Q: What does the study of a defect in HSE06 (with r2SCAN+rVV10's lattice and size correction) give for a Ge-on-Cd substitution in rhombohedral CdInPS (R3m)?
A: The donor ionisation energy EC − ED calculated with HSE06 is 0.63 eV and the distance of the deepest charge transition level from the closer band edge, calculated with HSE06 is 0.63 eV.